According to DFT (PBE), MgZnO2 (space group Cm, no. 8) has an energy of mixing from ZnO and MgO in the P63mc structure of -6.910 meV/atom.